Computed values

| Compound | Symmetry | System | Theory | Remark | Result |
|---|---|---|---|---|---|
| B1 CdO | - | point defect P$_{O}$, 1/16 substitution | r2SCAN | doubtful: the moment doesn't fit the electron count, so bands are partly filled on this k-mesh | net spin moment of the cell 0.849 μB; largest spin moment on one atom 0.129 μB |
| Ga$_{3}$PAsSb | Imm2, orthorhombic | point defect Pb$_{Ga}$ (next to 2 P and 2 Sb), doped with 16.7% lead | PBEsol | - | lattice constant a 4.077 Å; lattice constant b 4.249 Å; lattice constant c 17.43 Å; mean distance from the doped site to its 4 nearest neighbours 2.787 Å; change in volume per atom 6.612 % |
| ordered SnGe$_{0.5}$Si$_{1.5}$N$_{4}$ | Pm, monoclinic | - | r2SCAN | - | lattice constant a 7.885 Å; lattice constant b 3.097 Å; lattice constant c 7.951 Å |
| ordered Zn$_{0.25}$Cd$_{0.75}$Te$_{0.75}$Se$_{0.25}$ | R3m, rhombohedral | - | Stillinger-Weber (force field) | - | volume 30.9 Å³/atom |
| CoTiO3 | R-3 | - | r2SCAN+rVV10 | - | magnetic moment 0.60 μB/atom |
| ordered CdS$_{0.8}$Te$_{0.2}$ | R3m, rhombohedral | - | PBEsol | - | formation energy -0.54 eV/atom |
| ZnAl$_{2}$O$_{4}$ spinel | Fd$\bar{3}$m, cubic | point defect In$_{Al}$, 1/8 substitution | HSE06@PBE | - | computed widest gap near the Fermi level 5.058 eV; computed gap between filled and empty levels 5.058 eV |
| IrPt2PdSi4 | Pm | - | SCAN | doubtful: it includes the strain energy of another functional's geometry | formation energy -0.77 eV/atom |
| ordered Hf$_{0.5}$Ti$_{0.5}$Te$_{2}$ | P$\bar{3}$m1, trigonal | point defect V$_{Hf}$[0], relative to the pure elements, supercell of 24 atoms | PBE+D3(BJ) | - | formation energy 4.24 eV |
| Ga$_{2}$AlP$_{3}$ | I$\bar{4}$m2, tetragonal | (1 0 0) face, 7.7 Å slab | MACE-MPA-0 (machine-learned potential) | - | surface energy 0.75 J/m2 |
| α-Ge | - | - | HSEsol | doubtful: the result may owe much to the strain of another method's geometry | computed smallest direct gap 0.231 eV |
| Rb2KAsCl3F3 | Fmm2 | - | r2SCAN | - | computed band gap 3.71 eV |